Calculated properties

Within PBEsol ΔSCF on r2SCAN+rVV10 geometries, an O atom (in CH3Cl2HfO; bonded to C and Hf; accepting an H bond from O) of the adsorbed product of the step O-HfCl3* + MeOH → O-HfCl2(OMe)* + HCl (earlier: HfCl4 binds at O-H and loses Cl as HCl) on (101) surface of α-cristobalite SiO2 with a single-silanol density of 4.9 nm⁻² (θ = 0.61 nm⁻²) (remark: its lab check passed, but had no case like this; the product may have lower forms) is found to have a core-level O 1s binding energy (from the vacuum level of the adsorbate-free surface, calibrated to one measured line) of 537.54 eV and a core-level O 1s binding-energy shift (relative to the substrate's own line) of -0.41 eV.